| Crystal | Case | Method | Remark | Molecular adsorption energy (negative if bound) [eV] |
|---|---|---|---|---|
| bare W(110) | W(CO)6 adsorbed on a full inhibitor layer of aniline (bound by aniline → C6H6N* + ½ H2; 2.7 per nm²), less one molecule per cell,, 1.48 nm² cell | rev-vdW-DF2//r2SCAN+rVV10 | not checked against measurements | -0.49 |
| bare Ru(0001) | bis(ethylcyclopentadienyl)ruthenium adsorbed on a full inhibitor layer of FC6H4NH2 (bound by FC6H4NH2 → C6H5NF* + ½ H2; 2.5 per nm²), less one molecule per cell,, 1.57 nm² cell | rev-vdW-DF2//r2SCAN+rVV10 | not checked against measurements | -0.87 |
| a-SiO2 with a surface OH coverage of 4.1 per nm² | bis(cyclopentadienyl)nickel adsorbed on a full inhibitor layer of (dimethylamino)trimethylsilane (bound by SiMe3(NMe2) + H* → SiC3H9* + C2H7N; 2.8 per nm²), less one molecule per cell,, simulation cell cross-section 1.45 nm² | ωB97M-V//r2SCAN+rVV10 | not checked against measurements; one patch of a glass that a learned potential made; the slab has a lower form | -0.77 |
| aminated m-HfO2(001) (3.8 μ-NH2 and 3.8 μ-OH per nm²) | RuO4 adsorbed, simulation cell cross-section 1.06 nm² | optB88-vdW//r2SCAN+rVV10 | not checked against measurements; includes a rearrangement of the surface; the slab has a lower form | -0.86 |
| bare copper(111) | tetrakis(dimethylamido)hafnium adsorbed on a full inhibitor layer of butanoic acid (bound by nPrCOOH → C4H7O2* + ½ H2; 6.1 per nm²), less one molecule per cell,, simulation cell cross-section 1.48 nm² | r2SCAN+rVV10 | not checked against measurements | -0.62 |
| TiN(111) fully covered by NH groups sitting where the next N atoms would be | bis(cyclopentadienyl)ruthenium adsorbed, simulation cell cross-section 0.93 nm² | r2SCAN+rVV10 | not checked against measurements | -0.65 |